{"formula": "gaseous SeH(SMe)", "case": "name: hydrido(methanethiolato)selenium", "xc": "PBE0-D3(BJ)//ωB97X-D3(BJ)", "remark": "not checked against measurements", "vertical ionization energy [eV]": 9.02, "adiabatic ionization energy [eV]": 8.18, "adiabatic electron affinity [eV]": 0.68, "anion vertical detachment energy [eV]": 1.99}
{"formula": "IrAl", "sg": "Pm-3m", "case": "(110) surface", "xc": "r²SCAN+rVV10//rev-vdW-DF2", "remark": "not checked against measurements", "surface energy [J/m²]": 2.31}
{"formula": "InGaZnO₄ quenched into the amorphous state at 270 K ps⁻¹", "case": "O atom (bonded to 3 In and 1 Zn; 2.83 Å from the defect) at an O vacancy (charge +2; the missing O was bonded to 2 In and 2 Zn; nearest metals In at 2.4 Å, Zn at 2.4 Å, In at 2.4 Å, Zn at 2.5 Å and Zn at 3.2 Å)", "xc": "LAK on r²SCAN geometries", "remark": "such values missed their lab check; a learned potential made the glass", "quadrupole coupling C_Q of ¹⁷O [MHz]": -2.69}
{"formula": "bare Cu(111) slab", "case": "reaction Ru(tmm)(CO)3 → Ru(CO)3* + tmm* (Ru(tmm)(CO)3 = tricarbonyl(trimethylenemethane)ruthenium) at a full inhibitor layer of CF3COOH (bound by CF3COOH → C2O2F3* + ½ H2; 6.1 per nm²), 1.48 nm² cell, gas at 10 Pa", "xc": "transition-state theory on r²SCAN+rVV10", "remark": "not checked against measurements; a surface atom is drawn up, over an unknown barrier; from a constrained structure, not a true saddle; with estimated vibrations", "log10 of the prefactor of the reaction from the adsorbed state in s⁻¹ (250 °C)": 13.3, "log10 of the rate constant of the reaction from the adsorbed state in s⁻¹ (250 °C)": -22.4}
{"formula": "MoCl₂ adsorbed on the Mo(110) surface precovered with 7.1 × 10^14 Cl atoms/cm²", "case": "1.12 nm² cell", "xc": "rev-vdW-DF2", "remark": "the layer rearranges into a higher form than its reference, and a lower one may exist", "net Bader charge on the adsorbate [e]": -0.38, "work function change on adsorption [eV]": 0.31, "highest harmonic wavenumber of the adsorbate [cm-1]": 372}
{"formula": "gas-phase dissociative electron attachment e⁻ + Ti(iPr)Cl3 → Ti(iPr)Cl2 + Cl⁻", "xc": "B2GP-PLYP-D3(BJ)//ωB97X-D3(BJ)", "remark": "not checked against measurements", "thermochemical threshold energy at 0 K [eV]": 0.94}
{"formula": "Si–N bond rupture upon NH₃ attack on the silicon nitride model compound Si(NHSiH₃)₂F-NHSiH₃ in aqueous media", "case": "3 further explicit waters, etchant at 1 mol/L, associative path", "xc": "ωB97M-V/C-PCM//B3LYP-D4", "remark": "this method missed its lab check", "Gibbs energy of the reactant complex relative to the separated reactants (25 °C) [kJ/mol]": 29.9, "Gibbs energy of the first transition state relative to the separated reactants (Si-O forms and H transfer, 25 °C) [kJ/mol]": 64.6, "Gibbs energy of the first intermediate relative to the separated reactants (adduct, 25 °C) [kJ/mol]": 29.5, "Gibbs energy of the second transition state relative to the separated reactants (H transfer, 25 °C) [kJ/mol]": 45.8, "Gibbs energy of the second intermediate relative to the separated reactants (adduct, 25 °C) [kJ/mol]": 15.1, "Gibbs energy of the third transition state relative to the separated reactants (Si-N forms, 25 °C) [kJ/mol]": 79.2}
{"formula": "bare AlN(10-10) surface", "case": "N atom (bonded to H and 2 C, and to Al of the surface; donating an H bond to N) of intact adsorbed HNMe2, coverage 1.08 per nm²", "xc": "PBEsol ΔSCF on r²SCAN+rVV10 geometries", "remark": "not checked against measurements", "core-level N 1s binding-energy shift (relative to N bonded to H and 2 C in gaseous HNMe2) [eV]": 0.39}
{"formula": "Ni", "sg": "Fm-3m, No. 225", "case": "interstitial F diffusion, ferromagnetic, at the highest saddle for diffusion in three dimensions, F next to 6 Ni", "xc": "RPBE", "remark": "rough, from a coarse k-mesh", "relaxation volume [Å³]": 16.0}
{"formula": "gaseous WO2(SiClF2)Cl", "xc": "ωB97X-D3(BJ)", "remark": "a species has a lower, rearranged form", "dipole moment [D]": 2.12}
{"formula": "gas-phase dissociation SnCpCl3 → SnCpCl2 + Cl", "xc": "B2GP-PLYP-D3(BJ)//ωB97X-D3(BJ)", "remark": "not checked against measurements", "bond dissociation energy at 0 K [eV]": 3.59}
{"formula": "SiF₂CH₃* → SiFCH₃* + F* on the (10-12) surface of NbSi₂", "xc": "non-spin-polarized r²SCAN+rVV10//rev-vdW-DF2", "remark": "the same calculation in rev-vdW-DF2 missed its lab check; these minima needn't be the lowest", "forward barrier from the local minimum just before the transition state [eV]": 0.088, "reverse barrier from the local minimum just after the transition state [eV]": 0.073}
{"formula": "CO⁺ + Ru(CO)(PH₃) + 2e⁻ fragmentation channel of gas-phase Ru(CO)₂(PH₃) under electron impact", "xc": "r²SCAN-D4//ωB97X-D3(BJ)", "remark": "not checked against measurements; a ground state's spin is unsure", "thermochemical threshold energy at 0 K [eV]": 15.97}
{"formula": "hydroxylated β-Ga₂O₃(010) with 5.8 terminal and 5.8 bridging OH/nm²", "case": "reaction O-H* + InCp → O-In* + CpH (first ligand exchange), 1.37 nm² cell", "xc": "r²SCAN+rVV10", "remark": "not checked against measurements", "adsorption energy before reaction (negative if bound) [eV]": -0.73, "reaction energy (from the separated reactants to the separated products) [eV]": -0.53, "reaction energy (from the separated reactants to the separated products, at the best site found) [eV]": -0.60, "reaction energy (from the separated reactants to the adsorbed products, before desorption) [eV]": -0.99, "desorption energy of the gaseous product [eV]": 0.46}
{"formula": "bilayer 3R-MoS₂ with stacking sequence AbA-BcB from bottom to top", "case": "sites lettered from the bottom, anions in capitals", "xc": "HSE06 on r²SCAN+rVV10 geometries", "remark": "not checked against measurements", "splitting of the top two valence bands at K [meV]": 54, "mean electrostatic potential at the upper layer's atoms minus the lower's [mV]": -48.6}
{"formula": "amorphous Al2O3 with 7.2 OH per nm²", "case": "surface Al atom (bonded to 5 O, and to F of the adsorbate; 3.5 Å below the adsorbate-free surface's top heavy atom) beside reacted XeF2 (split into Xe (with no bond to the surface) and 2 × F (on Al)), coverage 0.90 per nm²", "xc": "PBEsol ΔSCF on r²SCAN+rVV10 geometries", "remark": "its lab check passed, but had no case like this; one small patch, and a learned potential made the glass; the surface is metastable, as it has a lower form; its calibration, in a metal, may not carry over; other products may be lower", "core-level Al 2p3/2 binding energy (from the vacuum level of the adsorbate-free surface, calibrated to one measured line) [eV]": 78.85}
{"formula": "HfIrGe", "sg": "Pnma, No. 62", "case": "r2SCAN structure, axes b < a < c", "xc": "GGA-PBEsol", "mean Fermi velocity [×10⁵ m/s]": 2.93}
{"formula": "gas-phase dissociative electron attachment e⁻ + MgCl(OSiMe3) → MgCl⁻ + OSiMe3", "xc": "B2GP-PLYP-D3(BJ)//ωB97X-D3(BJ)", "remark": "not checked against measurements", "thermochemical threshold energy at 0 K [eV]": 3.51}
{"formula": "O-enriched TiN(001)/monoclinic ZrO₂(010)/TiN(001) heterostructure (O excess of 5.5 nm⁻²)", "case": "O atom (bonded to 4 Zr at 2.16 to 2.46 Å; 2.8 Å from the defect's centre; 4.4 Å into the monoclinic ZrO2(010) from the electrode's outer plane) at Cl on O's site (2.1 Å into the monoclinic ZrO2(010) from the electrode's outer plane) in a stack", "xc": "LAK ΔSCF on r²SCAN geometries", "remark": "atoms' shifts narrowly missed their lab check; one small model of the interface; the shift's zero is unsure by a few tenths of an eV", "core-level O 1s binding-energy shift (relative to the mean line 3 to 5.5 Å from the metal in the monoclinic ZrO2(010) without the defect) [eV]": 0.02}
{"formula": "Si₂CN₄", "sg": "Aea2, No. 41", "case": "O in an interstitial position", "xc": "r²SCAN with HSE06 band edges", "remark": "a lower state may be missing; the host's gap may be too narrow", "transition level above valence band (0/-2) [eV]": 2.83, "transition level below conduction band (0/-2) [eV]": 2.94}
{"formula": "BN", "sg": "F-43m, No. 216", "case": "Lomer dislocation, Burgers vector 1/2⟨110⟩, line along ⟨110⟩, glide plane (001), lowest core structure found, dipole array with cores 11 Å apart", "xc": "dielectric-dependent r²SCAN hybrid on r²SCAN geometries", "remark": "the same calculation in HSE06 missed its lab check; the crystal between the cell's cores is strongly sheared", "highest filled level above the bulk valence band (over both cores, with a bulk gap of 6.68 eV) [eV]": 1.76, "lowest empty level above the bulk valence band (over both cores, with a bulk gap of 6.68 eV) [eV]": 5.55}
{"formula": "interstitial F at the (131) twin boundary in C54 TiSi2", "case": "2.74 solute atoms per nm², with a the shortest axis and c the longest", "xc": "PBEsol + Landauer transport", "remark": "the same calculation in r2SCAN missed its lab check on pure metals' clean boundaries; may not be converged", "specific resistance added to the clean boundary's [fΩ m²]": -0.030, "specific resistance [fΩ m²]": 1.89, "mean electron reflection probability [%]": 54.0, "Landauer conductance per area [×10¹⁵ S/m²]": 0.2864}
{"formula": "potassium–technetium neutral-atom pair in isolation", "case": "lowest electronic state found, spin-unrestricted", "xc": "scalar-relativistic CCSD(T)", "remark": "unlike r2SCAN's", "net number of unpaired spins (1 Å apart)": 0.00, "net number of unpaired spins (1.5 Å apart)": 2, "net number of unpaired spins (1.6 Å apart)": 2, "net number of unpaired spins (2 Å apart)": 2}
{"formula": "Rh", "sg": "Fm-3m, No. 225", "case": "freestanding 0.66 nm (111) film, 3 atomic layers, with 8 Cl atoms/nm² adsorbed in an ordered layer on the top face", "xc": "PBEsol on rescaled r²SCAN geometries", "remark": "this method missed its lab check on elements' work functions", "work function (mean of the top and bottom faces) [eV]": 5.12}
{"formula": "pair of neutral Bi atoms in vacuum", "case": "lowest electronic state found, classical scattering by the repulsive part of the potential, by centre-of-mass energy", "xc": "scalar-relativistic PBE0", "remark": "not checked against measurements", "momentum-transfer cross section (at 100 eV) [Å²]": 6.56, "momentum-transfer cross section (at 300 eV) [Å²]": 4.39, "momentum-transfer cross section (at 1000 eV) [Å²]": 2.62, "momentum-transfer cross section (at 3000 eV) [Å²]": 1.49}
{"formula": "aqueous-phase scission of the silicon–oxygen bond in Si(OH)₃-OSiH₃ (a molecular model for SiO₂) by the H₂F₃⁻ ion", "case": "3 further explicit waters, etchant at 1 mol/L, an alternative to the lowest path found, associative path", "xc": "r²SCAN-D4/SMD//B3LYP-D4", "remark": "this method missed its lab check", "Gibbs energy barrier at 25 °C (largest rise from the reactants or any minimum reached first) [kJ/mol]": 44.5}
{"formula": "gas-phase fragmentation of the HfCl(NH₂)₂⁻ anion to Cl⁻ and neutral Hf(NH₂)₂", "xc": "ωB97M-V//ωB97X-D3(BJ)", "remark": "not checked against measurements; the spin-orbit correction may lower a closed shell slightly too much", "dissociation energy at 0 K [eV]": 2.12}
{"formula": "m-ZrO₂ (100) slab in vacuum (P21/c, 5 cation layers)", "case": "bare", "xc": "r²SCAN+rVV10", "remark": "not checked against measurements", "surface stress along the cell's 5.23 Å edge (positive if tensile) [N/m]": 1.70, "surface stress perpendicular to the cell's 5.23 Å edge (positive if tensile) [N/m]": 1.45, "magnitude of the shear surface stress along the cell's 5.23 Å edge [N/m]": 2.48}
{"formula": "reactant complex of the gas-phase protolysis MoH2Cp2 + CH3OH → MoH2(CH3O)Cp + CpH", "case": "singlet", "xc": "PW6B95-D3(BJ)//ωB97X-D3(BJ)", "remark": "not checked against measurements", "enthalpy at 298 K relative to the separated reactants [kJ/mol]": -27.1}
{"formula": "the reaction MoO2Br2* + Si* → MoO2Br* + SiBr* on Si-terminated Mo3Si(110)", "xc": "harmonic transition-state theory on rev-vdW-DF2", "remark": "this method missed its lab check on barriers; the saddle has no imaginary mode on a rigid slab; the barrier may be too low, as DFT didn't follow the whole path", "log10 of the forward rate constant in s⁻¹ (200 °C, per site at unit coverages)": 1.9, "log10 of the forward rate constant in s⁻¹ (300 °C, per site at unit coverages)": 3.8, "log10 of the forward rate constant in s⁻¹ (400 °C, per site at unit coverages)": 5.1, "log10 of the backward rate constant in s⁻¹ (300 °C, per site at unit coverages)": 6.1}
{"formula": "Gd-doped antipolar orthorhombic Pbca Hf₀.₅Zr₀.₅O₂ with 6.25% Gd on the cation sites and 1.56% charge-compensating O vacancies on the O sites", "case": "clamped to the polar phase's (001) plane at 0% biaxial strain, in its own lowest orientation, one quasi-random Hf15Zr15Gd2O63 cell", "xc": "r²SCAN+rVV10", "effective coordination number of Gd": 6.4, "mean bond length of Gd [Å]": 2.294, "effective coordination number of Hf": 6.8, "mean bond length of Hf [Å]": 2.136, "effective coordination number of Zr": 6.7, "mean bond length of Zr [Å]": 2.149}
{"formula": "Si–N bond rupture upon H₃PO₄ attack on the silicon nitride model compound Si(NH₂)F₂-NHSiH₃ in aqueous media", "case": "3 further explicit waters, etchant at 1 mol/L, associative path", "xc": "PBE0-D3(BJ)/SMD//B3LYP-D4", "remark": "this method missed its lab check", "Gibbs energy of the fifth transition state relative to the separated reactants (Si-N breaks, 25 °C) [kJ/mol]": -23.4, "Gibbs energy of the product complex relative to the separated reactants (25 °C) [kJ/mol]": -63.8}